Calculated properties

Hf2NbAg (space group P4/mmm), (110) surface, 7.1 Å film / HISS / theoretical bandgap energy 0.0 eV
TlZnCl3 (space group C2/m), (001) surface, 4.9 Å film / DFT (PBEsol) / E_vac − E_CBM 2.8 eV
rhombohedral InSbGeTe4 (space group R3m, no. 160) / SCAN (remark: doubtful: it includes the strain energy of another functional's geometry) / E_form -0.2 eV atom⁻¹
tetragonal BaO2, boron-for-oxygen substitution (BO), 1 in 16 / DD-RSH-CAM / theoretical largest energy gap near the Fermi level 3.322 eV / theoretical occupied-unoccupied gap 1.770 eV / net magnetic moment of the simulation cell (spin only) 1 μ_B / maximum local spin moment 0.081 μ_B
monoclinic Ru2Rh2Co5Pt (space group C2/m, no. 12) / DFT (PBEsol) / average bond length from Rh to its 12 closest atoms 2.590 Å
tetragonal Ti4RuAg (110) (space group P4/mmm, no. 123), 8.5 Å film / DFT (PBEsol) / DOS near E_F (about ±0.2 eV) 1.154 states/eV per atom
MgZn3SSe3 (space group Cm) / DFT (PBEsol) / theoretical largest energy gap near the Fermi level 1.638 eV / theoretical occupied-unoccupied gap 1.638 eV
monoclinic Fe2Ir2Rh2Pt3 (space group Cm, no. 8) / DFT (r2SCAN) (remark: not the ground state) / DOS near E_F (about ±0.4 eV) 0.921 states/eV per atom / DOS spin polarization near E_F 0.27 % / maximum local spin moment 3.439 μ_B